An In atom (neighbours O at 2.07, 2.10, 2.16 and 2.17 Å; H at 1.78 Å; nearest metal Zn at 3.14 Å; 1.78 Å from the defect) at an O vacancy holding one H (charge +1; as H on metal; the missing O was bonded to 2 In, 1 Ga and 1 Zn; nearest metals In at 2.0 Å, Zn at 2.2 Å, In at 2.8 Å, Ga at 3.3 Å and Ga at 3.5 Å) in non-crystalline InGaZnO$_4$ formed by cooling at 270 kelvin per picosecond was studied in LAK ΔSCF on r2SCAN geometries (remark: not checked against measurements; a learned potential made the glass; includes a lasting rearrangement of the glass; without the cell's charged background, about 0.2 eV higher per unit of positive charge), where its In 3d BE shift vs. mean In BE of the defect-free film equals -0.01 eV.